ordered Sr$_{0.5}$Ca$_{0.5}$F$_{2}$(101) slab in P4/mmm, No. 123, t$_{film}$ = 12.9 Å | PBE0@PBE | IP 10.0 eV